Compound  Space group  Case  Method  Remark  Result  expt.
CdMg4Se5  I-4m2  -  GGA-PBE  -  theoretical energy band gap 1.9 eV  -
PbNi3Ti4O12  Im-3  -  PBE+U  -  largest atomic spin magnetic moment 1.780 μ_B  -
YAlGe  Cmcm  -  SCAN  -  D(E) averaged from about 0.2 eV below to about 0.2 eV above EF 0.255 states/eV per atom  -
BeAl  P-6m2  at 8 GPa  LDA  -  D(E) averaged from about 0.2 eV below to about 0.2 eV above EF 0.389 states/eV per atom; Fermi-surface average of vF 11.31 10⁵ m/s  -
SnGeC6  P-42m  at 6 GPa  B3LYP  -  theoretical Eg^dir 2.479 eV  -
cubic perovskite CsCdF3  -  -2.4% biaxial strain in the (001) plane  LDA  -  strain energy 10.15 meV/atom; average in-plane stress (tensile positive) -4.212 GPa  -
Bi2ScAlO6  P-6m2  -  GGA-PBEsol  -  enthalpy of formation -2.2 eV per atom  -
Pt  Fm-3m  -  GGA-PBE  -  bulk modulus K 254 GPa  bulk modulus = 277 GPa (fcc)
PbBi2SnO6  P4/mmm  -  PET-OMat-S (machine-learned potential)  -  volume 17 Å³ per atom  -
InGaAl4P6  C222  -  GGA-PBEsol  -  lattice parameter a 5.538 Å; b 16.54 Å; unit-cell parameter c 5.538 Å; crystal density 3.132 g/cm3; average distance from each atom to its closest neighbor 2.378 Å; minimum distance from In to its nearest neighbors 2.514 Å  -
MgZn3O4  P3m1  -  GGA-PBEsol  -  volume 12 Å³ per atom  -
Mo3WS8  P-6m2  -  GFN1-xTB (tight binding)  doubtful: it relaxed to a cell whose proportions differ from the given one's by over 8%  lowest ω_opt(Γ) (< 0 if imaginary) 13.79 cm⁻¹  -
WZrS4  P-6m2  -  SCAN  doubtful: it includes the strain energy of another functional's geometry  enthalpy of formation -1.1 eV per atom  -
P-AuBr  -  +2% uniaxial strain along [100]  HSE06@PBE  -  theoretical energy band gap 2.4 eV  -
PbCdTe2  R-3m  +0.5% biaxial strain in the (11-20) plane  PET-OMAD-S (machine-learned potential)  -  strain energy 0.344 meV/atom; average in-plane stress (tensile positive) 0.355 GPa  -
Co3Pd  P4/mmm  -  GGA-PBE  -  D(E) averaged from about 0.2 eV below to about 0.2 eV above EF 1.120 states/eV per atom; Fermi-surface average of vF 3.129 10⁵ m/s; spin polarization near the Fermi level -71.76 %; largest atomic spin magnetic moment 1.792 μ_B  -